DFT results

We ran r2SCAN+rVV10//rev-vdW-DF2 on the elementary step CH3CH(CH3)CH(CH3)CH3* + * → CH3CH(CH3)C(CH3)CH3* + H* on Ru(10-15) (remark: not checked against measurements) and found that its reaction energy at infinite separation of the adsorbed species is -0.37 eV.
We ran RPBE//rev-vdW-DF2 on BH3* dissociation to BH2* + H* on O/Mo(110) with 10.7 O atoms/nm² (cell cross-section 1.12 nm^2) (remark: not checked against measurements; the layer rearranges into a higher form than its reference, and a lower one may exist; the layer rearranges into a lower form than its reference; the layer has a lower arrangement that the search missed) and found that its reaction energy at infinite separation of the adsorbed species is -0.28 eV.